tetragonal (P42/nmc) HfO2 with Gd on 6.25% of the cation sites and compensating vacancies on 1.56% of the O sites, clamped to the polar phase's (111) plane at +3% biaxial strain, in its own lowest orientation, one quasi-random Hf30Gd2O63 cell | r²SCAN+rVV10 (remark: the tetragonal cell is distorted, and is tetragonal only on average) | Gd effective coordination number 7.5 | average length of bonds to Gd 2.356 Å | Hf effective coordination number 6.4 | average length of bonds to Hf 2.132 Å | O effective coordination number 3.3 | average length of bonds to O 2.143 Å
t-phase HfO2 (space group P42/nmc) with 12.5 cation% Gd and 12.5 cation% Ta, stress-free, one quasi-random Hf24Gd4Ta4O64 cell | r²SCAN+rVV10 | Gd effective coordination number 7.8 | average length of bonds to Gd 2.344 Å | Hf effective coordination number 6.7 | average length of bonds to Hf 2.142 Å | Ta effective coordination number 4.9 | average length of bonds to Ta 1.955 Å
tetragonal (P42/nmc) ZrO2 with Gd on 6.25% of the cation sites, Ce on 3.12% of the cation sites and compensating vacancies on 1.56% of the O sites, stress-free, one quasi-random Zr29Gd2CeO63 cell | r²SCAN+rVV10 | Gd effective coordination number 7.8 | average length of bonds to Gd 2.345 Å | Zr effective coordination number 6.7 | average length of bonds to Zr 2.156 Å | Ce effective coordination number 7.8 | average length of bonds to Ce 2.318 Å
Gd- and Ta-codoped o-Hf0.5Zr0.5O2 (Pca2₁), Gd at 3.12% and Ta at 3.12% of the cation sublattice, stress-free, one quasi-random Hf15Zr15GdTaO64 cell | r²SCAN+rVV10 | Gd effective coordination number 6.8 | average length of bonds to Gd 2.286 Å | Hf effective coordination number 6.8 | average length of bonds to Hf 2.134 Å | Zr effective coordination number 6.7 | average length of bonds to Zr 2.144 Å
antipolar orthorhombic ZrO2 (space group Pbca) in which gadolinium and cerium substitute for 12.5% and 6.25% of the cations, respectively, and 3.12% of the oxygen sites are left empty to compensate, stress-free, one quasi-random Zr26Gd4Ce2O62 cell | r²SCAN+rVV10 (remark: the antipolar phase is strongly distorted) | Gd effective coordination number 6.8 | average length of bonds to Gd 2.330 Å | Zr effective coordination number 6.7 | average length of bonds to Zr 2.148 Å | Ce effective coordination number 7.2 | average length of bonds to Ce 2.311 Å
antipolar o-Hf0.5Zr0.5O2 (Pbca) with 6.25% Gd cation substitution compensated by 1.56% vacancies on the O sublattice, clamped to the polar phase's (001) plane at +1% biaxial strain, in its own lowest orientation, one quasi-random Hf15Zr15Gd2O63 cell | r²SCAN+rVV10 | Gd effective coordination number 6.4 | average length of bonds to Gd 2.296 Å | Hf effective coordination number 6.8 | average length of bonds to Hf 2.139 Å | Zr effective coordination number 6.7 | average length of bonds to Zr 2.151 Å
Gd-doped polar orthorhombic ZrO2 (Pca2₁) with Gd on 6.25% of cation sites and charge-compensating vacancies on 1.56% of O sites, clamped to the polar phase's (001) plane at +3% biaxial strain, in its own lowest orientation, one quasi-random Zr30Gd2O63 cell | r²SCAN+rVV10 | Gd effective coordination number 6.9 | average length of bonds to Gd 2.347 Å | Zr effective coordination number 6.4 | average length of bonds to Zr 2.152 Å | O effective coordination number 3.3 | average length of bonds to O 2.158 Å
P21/c-phase Hf0.5Zr0.5O2 with 3.12% of cation sites Y, 3.12% of cation sites Gd and 1.56% of O sites vacant to compensate charge, stress-free, one quasi-random Hf15Zr15YGdO63 cell | r²SCAN+rVV10 | Gd effective coordination number 6.7 | average length of bonds to Gd 2.289 Å | O effective coordination number 3.4 | average length of bonds to O 2.137 Å
tetragonal P42/nmc Hf0.5Zr0.5O2 with Gd substituting 12.5% of the cation sites and charge-compensating vacancies on 3.12% of the O sites, clamped to the polar phase's (001) plane at +2% biaxial strain, in its own lowest orientation, one quasi-random Hf14Zr14Gd4O62 cell | r²SCAN+rVV10 (remark: the tetragonal cell is distorted, and is tetragonal only on average) | Gd effective coordination number 7.2 | average length of bonds to Gd 2.370 Å | Hf effective coordination number 6.3 | average length of bonds to Hf 2.132 Å | Zr effective coordination number 6.3 | average length of bonds to Zr 2.155 Å
co-substituted orthorhombic HfO2 (space group Pbcn, No. 60) with 3.12% Gd occupancy of the cation sites and 1.56% F occupancy of the anion sites, stress-free, one quasi-random Hf31GdO63F cell | r²SCAN+rVV10 | Gd effective coordination number 5.7 | average length of bonds to Gd 2.251 Å | Hf effective coordination number 5.8 | average length of bonds to Hf 2.081 Å | O effective coordination number 2.9 | average length of bonds to O 2.082 Å